Calculated properties

According to r²SCAN ΔSCF on r²SCAN+rVV10 geometries, a surface Ru atom (bonded to O and 9 Ru, and to Ge of the adsorbate; 1.1 Å below the adsorbate-free surface's top heavy atom) beside reacted GeH4 (split into GeH3 (on Ru) and H (on Ru)) on O-precovered Ru(0001) (0.25 ML, hcp sites, 2×2) (0.99 nm⁻² coverage) (remark: its lab check passed, but had no case like this; other products may be lower) has a Ru 3d5/2 binding energy (referenced to the Fermi level, calibrated to one measured line) of 280.01 eV, a Ru 3d5/2 binding energy shift relative to the substrate peak of 0.02 eV, an initial-state contribution to the Ru 3d5/2 core-level shift relative to the substrate peak of 0.11 eV and a Ru 3d5/2 XPS shift due to final-state effects, measured from the substrate's own peak of -0.09 eV.